{"formula": "TlBi(SeO4)2", "sg": "R-3", "xc": "r²SCAN", "electron DOS mass m_de [m0]": 1.1, "300 K effective density of conduction-band states N_C [per cm³]": 2.8e+19, "spacing of the two lowest CBs [eV]": 1.02, "m_h* [m0]": 1.5, "hole density-of-states effective mass [m0]": 1.7, "effective density of states in the valence band at room temperature [per cm³]": 5.4e+19}
{"formula": "LiAcNbN3", "sg": "C2/c", "xc": "r²SCAN", "m_e* at 9° from [101] [m0]": 0.32, "m_e* at 9° from [10−1] [m0]": 0.68, "electron m* (∥ b) [m0]": 0.87}
{"formula": "Rb2OsF6", "sg": "I4/mmm", "xc": "r2SCAN shifted to the HSE06 gap", "long-wavelength refractive index": 1.52, "electronic part of the relative permittivity (ε_el)": 2.31, "RI at 589 nm": 1.53, "Δn (long-wavelength limit)": 0.014, "double refraction for 589 nm light": 0.016, "lowest photon energy with direct absorption coefficient α_dir ≥ 1 μm⁻¹ [eV]": 3.77}
{"formula": "Sm3ReO8", "sg": "P2_1/c", "xc": "r²SCAN", "formation enthalpy [eV atom⁻¹]": -3.10}
{"formula": "AgBi(CO3)2", "sg": "C2/c", "xc": "r2SCAN + SOC", "spin splitting ΔE_VB [meV]": 0.00, "linear spin-splitting coefficient for holes [eV Å]": 0.00, "energy separation of the spin-split conduction bands [meV]": 0.00, "spin-splitting coefficient α_CB [eV Å]": 0.00}
{"formula": "Sc8CP3S4", "sg": "R-3m", "xc": "r²SCAN", "real relative permittivity (n² − k²) at 633 nm": 7.8, "Im(ε) at 633 nm": 5.2}
{"formula": "Sr3Ag2Zn9", "sg": "Immm", "xc": "r²SCAN", "ε″ (interband, 3 eV)": 7.8, "ε″ (interband, 5 eV)": 3.7}
{"formula": "Gd2CI", "sg": "P6_3/mmc", "xc": "r²SCAN", "real relative permittivity (n² − k²) at 633 nm": 6.1, "Im(ε) at 633 nm": 4.5}
{"formula": "BaGa2Al2", "sg": "I4/mmm", "xc": "r²SCAN", "bare Drude plasma energy [eV]": 5.01, "unscreened plasma energy (minimum over polarisation directions) [eV]": 3.45, "first (lowest) plasmon energy [eV]": 11.84, "plasmonic figure of merit −ε′/ε″ at 633 nm": 0.05, "solar absorptance of an opaque sample [%]": 38, "luminous transmittance of a 10 nm thick film [%]": 18}
{"formula": "InP3O9", "sg": "Cc", "xc": "r²SCAN", "electron DOS mass m_de [m0]": 0.59, "300 K effective density of conduction-band states N_C [per cm³]": 1.2e+19, "spacing of the two lowest CBs [eV]": 1.33, "m_h* [m0]": 9.5, "hole density-of-states effective mass [m0]": 9.3, "effective density of states in the valence band at room temperature [per cm³]": 7.1e+20}
{"formula": "Pd3GaAs", "sg": "Pmc2_1", "xc": "r²SCAN", "maximum ρλ over the transport axes [×10⁻¹⁶ Ω m²]": 27.1}
{"formula": "C12H8O2S", "sg": "P2_1", "xc": "r2SCAN + SOC", "spin splitting ΔE_VB [meV]": 0.00, "energy separation of the spin-split conduction bands [meV]": 0.00}
{"formula": "CaCoGa5", "sg": "P4/mmm", "xc": "r²SCAN", "bare Drude plasma energy [eV]": 4.81, "unscreened plasma energy (minimum over polarisation directions) [eV]": 4.32, "first (lowest) plasmon energy [eV]": 14.40, "solar absorptance of an opaque sample [%]": 37, "luminous transmittance of a 10 nm thick film [%]": 12, "width of the hyperbolic region [eV]": 0.00}
{"formula": "CH5N5O", "sg": "Fdd2", "xc": "r2SCAN+rVV10", "splitting of the top two valence bands [eV]": 0.00}
{"formula": "W2Ru5AlB2", "sg": "P4/mbm", "xc": "r²SCAN", "W 5d electron count per atom (filled states)": 4.6, "centroid of the occupied W 5d PDOS (E_F = 0) [eV]": -3.24, "Ru 4d electron count per atom (filled states)": 7.3, "centroid of the occupied Ru 4d PDOS (E_F = 0) [eV]": -3.36, "Al 3p electron count per atom (filled states)": 2.1, "centroid of the occupied Al 3p PDOS (E_F = 0) [eV]": -3.94}
{"formula": "CaY15O24", "sg": "C2", "xc": "r²SCAN", "11 component of the elastic stiffness tensor in Voigt notation [GPa]": 232, "12 component of the elastic stiffness tensor in Voigt notation [GPa]": 112, "13 component of the elastic stiffness tensor in Voigt notation [GPa]": 89.5, "22 component of the elastic stiffness tensor in Voigt notation [GPa]": 206, "23 component of the elastic stiffness tensor in Voigt notation [GPa]": 111, "33 component of the elastic stiffness tensor in Voigt notation [GPa]": 223}
{"formula": "Cs5NpO5", "sg": "C2/m", "xc": "r2SCAN+U", "Bader volume averaged over Cs sites [Å3]": 49.5, "Bader volume averaged over Np sites [Å3]": 13.9, "Bader volume averaged over O sites [Å3]": 16.5}
{"formula": "Ti3PtZn2", "sg": "P4mm", "xc": "r2SCAN + SOC", "magnetocrystalline anisotropy coefficient [MJ/m³]": 0.11, "anisotropy energy E_ani [meV per magnetic atom]": 0.065}
{"formula": "Pb2Pa2O7", "sg": "Cmmm", "xc": "r²SCAN", "shortest Pa–O bond length [angstrom]": 2.22, "shortest Pb–O bond length [angstrom]": 2.36}
{"formula": "Cu2InAlSe4", "sg": "I-42m", "xc": "HSE", "theoretical energy gap [eV]": 1.18}
{"formula": "Fr2CuF6", "sg": "I4/mmm", "xc": "r²SCAN", "Cu 3d electron count per atom (filled states)": 8.6, "occupied Cu 3d band center relative to the valence band maximum [eV]": -4.31, "F 2p electron count per atom (filled states)": 5.6, "occupied F 2p band center relative to the valence band maximum [eV]": -2.02}
{"formula": "Cs2Pt3USe6", "sg": "Fmmm", "xc": "r2SCAN+rVV10 shifted to the HSE06 gap", "theoretical offset of the absorption onset above the band gap [eV]": 0.06, "lowest photon energy with direct absorption coefficient α_dir ≥ 10 μm⁻¹ [eV]": 2.92, "α_direct at λ = 589 nm [per μm]": 1.4, "ideal solar cell efficiency for a 0.5 μm thick absorber with direct absorption only [%]": 21.9}
{"formula": "Y4RhIr3", "sg": "P4/mmm", "xc": "r²SCAN", "ε″ (interband, 0.5 eV)": 125, "ε″ (interband, 0.75 eV)": 73, "ε″ (interband, 1 eV)": 43, "ε″ (interband, 1.25 eV)": 27, "ε″ (interband, 1.5 eV)": 18, "ε″ (interband, 2 eV)": 9.6}
{"formula": "Ca12PtZn6", "sg": "Im-3", "xc": "r²SCAN", "ε″ (interband, 3 eV)": 3.5, "ε″ (interband, 5 eV)": 2.7}